PBEsol predicts that the (111) surface of diamond-cubic Ge [Fd-3m] (6.5 Å film, hydrogen-capped) has a valence band maximum below the vacuum level of 4.6 eV. r2SCAN gives the (010) ZrTiSi₄ surface [Amm2] (9.0 Å thick layer) a surface energy σ of 2.0 J m-2. PW91 gives Pd₃PtHg₂Te₆ [C2/m] an E_form of -0.3 eV/atom. PBE gives Ru-site Ga in Sr₂RuSnO₆ [I4/m] (substitution level 1/4) a total magnetization of the cell of 7 μB and a maximum local spin moment of 1.522 μB.